Computed values

Compound, Space group, Case, Method, Remark, Electron affinity [eV], measured
CaPb₂O₂Cl₂, -, "neutral Cl vacancy in a sheet, supercell size: 35 atoms", HISS, doubtful, 2.98, -
MgHg₂ZnS₄, "R3m, no. 160", "(112̄0) slab, 8.0-Å-thick slab", HISS, -, 3.98, -
InNbO4, P2/c, "(001) surface, 10.3 Å film", optB86b-vdW, -, 4.21, -
Ca₂B₂SiO₇, "P4̄2₁m, no. 113", "(100) slab, 10.6-Å-thick slab", PBEsol, -, 1.28, -
Fr₂KAlCl₆, "Fm3̄m, no. 225", "(110) slab, 15.0-Å-thick slab", PBEsol, -, 2.19, -
HfSeTe, "F4̄3m, no. 216", "(110) slab, 11.0-Å-thick slab", r2SCAN, -, 5.08, -
BaO, P63/mmc, "(10-10) surface, 11.7 Å film", HSEsol, -, 0.89, BaO (Fm-3m): electron affinity = 1.3 eV
In₂Al₃As₅, "Cm, no. 8", "(010) slab, 4.1-Å-thick slab", HISS, -, 3.41, -
Hf₂ZrS₂Se₄, "C2/m, no. 12", "2D sheet, 1 layer thick", rVV10, -, 5.18, -
CoC4N2H4Cl2, Cmmm, "sheet, 1 layer", HSE06, -, 3.73, -
Janus SnSSe, P3m1, "sheet, 1 layer", r2SCAN+D3(BJ), doubtful, 5.33, -
GaAl₂N₃, -, "film with its surfaces parallel to the (010) planes, ~14 Å thick ({110} of the parent cubic lattice), outermost Al replaced by Sc", HSEsol, -, 1.68, -
NaLiZnSe₂, "C2/m, no. 12", "(010) slab, 4.0-Å-thick slab", HSE12+SOC, -, 2.28, -
HfSnS₄, -, "P incorporated on the S sublattice (next to 1 Hf and 2 Sn) in a sheet, x_P = 12.5%", PBEsol, doubtful, 5.86, -
MgZn₂N₂, "P3̄m1, no. 164", "(101̄1) slab, 10.2-Å-thick slab", optPBE-vdW, -, 3.72, -
In₂S₂Se, -, 2D sheet, PBEsol, -, 5.87, -
ZnSb₂, "P4₃2₁2, no. 96", "(100) slab, 8.9-Å-thick slab", HSE12s, -, 3.91, -
TiS2I2, C2/m, "sheet, 3 layers", HSE12s, -, 4.71, -
NaLi₂LaP₂, "P3̄m1, no. 164", "(101̄0) slab, 11.1-Å-thick slab", r2SCAN, -, 3.09, -
CsNa2F3, Immm, "(010) surface, 9.1 Å film", HSE06, -, 0.75, -
SnSeTe, "C2/m, no. 12", "(110) slab, 3.8-Å-thick slab", r2SCAN, -, 4.64, -
Ga₃AlAs₄, "P3m1, no. 156", "(112̄0) slab, 4.0-Å-thick slab", PBE0@PBE, -, 3.09, -
LiO₃ (lithium ozonide), "Imm2, no. 44", "(100) slab, 5.4-Å-thick slab", r2SCAN, -, 4.87, -
SrSiV₂O₈, "P3̄, no. 147", "(101̄0) slab, 9.2-Å-thick slab", PBEsol, -, 5.63, -